Calculations on Ca2Au3AlGe4 (P-4m2, #115) with DFT (r2SCAN) yield an absorption cross section per unit volume of a small sphere in water from 400 to 700 nm of 14 μm²/μm³ and an absorption cross section per unit volume of a small sphere in water from 700 to 1350 nm of 6.8 μm²/μm³. Calculations on ZrCu8In3 (P3m1, #156) with DFT (r2SCAN) yield an absorption cross section per unit volume of a small sphere in water from 400 to 700 nm of 16 μm²/μm³ and an absorption cross section per unit volume of a small sphere in water from 700 to 1350 nm of 2.6 μm²/μm³. Calculations on Sr2AuSn3 (Fmmm) with DFT (r2SCAN) yield an absorption cross section per unit volume of a small sphere in water from 400 to 700 nm of 13 μm²/μm³ and an absorption cross section per unit volume of a small sphere in water from 700 to 1350 nm of 5.9 μm²/μm³. With DFT (r2SCAN), we obtain for CoIrZnGa (F-43m, #216) an absorption cross section per unit volume of a small sphere in water from 400 to 700 nm of 20 μm²/μm³ and an absorption cross section per unit volume of a small sphere in water from 700 to 1350 nm of 4.3 μm²/μm³. With DFT (r2SCAN), we obtain for HfZrRh (Cmcm, #63) an absorption cross section per unit volume of a small sphere in water from 400 to 700 nm of 13 μm²/μm³ and an absorption cross section per unit volume of a small sphere in water from 700 to 1350 nm of 5.1 μm²/μm³. With DFT (r2SCAN), we obtain for NiAgAl2 (P4/mmm, #123) an absorption cross section per unit volume of a small sphere in water from 400 to 700 nm of 16 μm²/μm³ and an absorption cross section per unit volume of a small sphere in water from 700 to 1350 nm of 7.1 μm²/μm³. With DFT (r2SCAN), we obtain for BiGaSbO6 (P-31c) an absorption cross section per unit volume of a small sphere in water from 400 to 700 nm of 14 μm²/μm³ and an absorption cross section per unit volume of a small sphere in water from 700 to 1350 nm of 10 μm²/μm³. With DFT (r2SCAN), we obtain for Mg3IrPd2Ga3 (P-62m, #189) an absorption cross section per unit volume of a small sphere in water from 400 to 700 nm of 22 μm²/μm³ and an absorption cross section per unit volume of a small sphere in water from 700 to 1350 nm of 4.3 μm²/μm³. With DFT (r2SCAN), we obtain for PtRhO4 (P2/m) an absorption cross section per unit volume of a small sphere in water from 400 to 700 nm of 9.3 μm²/μm³ and an absorption cross section per unit volume of a small sphere in water from 700 to 1350 nm of 7.1 μm²/μm³. Calculations on Hf8CN4 (R-3m) with DFT (r2SCAN) yield an absorption cross section per unit volume of a small sphere in water from 400 to 700 nm of 17 μm²/μm³ and an absorption cross section per unit volume of a small sphere in water from 700 to 1350 nm of 5.3 μm²/μm³. Calculations on Sr2PdSb3 (Pmm2, #25) with r2SCAN+rVV10 yield an absorption cross section per unit volume of a small sphere in water from 400 to 700 nm of 14 μm²/μm³ and an absorption cross section per unit volume of a small sphere in water from 700 to 1350 nm of 8.4 μm²/μm³. Calculations on LaGaAl2 (Cmcm) with DFT (r2SCAN) yield an absorption cross section per unit volume of a small sphere in water from 400 to 700 nm of 13 μm²/μm³ and an absorption cross section per unit volume of a small sphere in water from 700 to 1350 nm of 3.4 μm²/μm³. Calculations on Zr2RhAl (Amm2, #38) with DFT (r2SCAN) yield an absorption cross section per unit volume of a small sphere in water from 400 to 700 nm of 15 μm²/μm³ and an absorption cross section per unit volume of a small sphere in water from 700 to 1350 nm of 4.2 μm²/μm³. Calculations on LaIrPN (P4/nmm, #129) with DFT (r2SCAN) yield an absorption cross section per unit volume of a small sphere in water from 400 to 700 nm of 10 μm²/μm³ and an absorption cross section per unit volume of a small sphere in water from 700 to 1350 nm of 5.6 μm²/μm³. Calculations on La2IrGa (P21/m, #11) with DFT (r2SCAN) yield an absorption cross section per unit volume of a small sphere in water from 400 to 700 nm of 17 μm²/μm³ and an absorption cross section per unit volume of a small sphere in water from 700 to 1350 nm of 6.0 μm²/μm³. With DFT (r2SCAN), we obtain for Li4Tl3Pb (I4/mmm) an absorption cross section per unit volume of a small sphere in water from 400 to 700 nm of 6.6 μm²/μm³ and an absorption cross section per unit volume of a small sphere in water from 700 to 1350 nm of 0.74 μm²/μm³.